First-principles data

Y₃Cu₂Au (space group P3̄m1, trigonal) / r²SCAN / bare intraband plasma frequency ħω_p 4.40 eV / minimum unscreened plasma energy over polarizations 4.31 eV / lowest volume plasmon energy Ep 12.04 eV / plasmonic quality factor −ε1/ε2 at 633 nm 0.70 / solar absorptivity of the opaque material 38 % / visible light transmittance of a 10 nm film 55 %